Computed values

At the r2SCAN+rVV10 level, K$_{2}$MoO$_{5}$ (space group P1) (no spin) shows a ρ$_{calc}$ of 3.30 g/cm3 and a cohesion energy of 4.66 eV/atom. At the r2SCAN+U level, InVO3 (space group P21/c) (no spin) shows a volume per atom of 18.4 Å³ per atom.